Calculated properties

Crystal; Space group; Method; Volumetric mass density [g/cc]; Formation energy with respect to competing phases [meV per atom]; experiment
SO2; Aea2; rev-vdW-DF2; 1.99; -88; SO2 (phase not stated): density = 1.928 g/cm³ (82 K)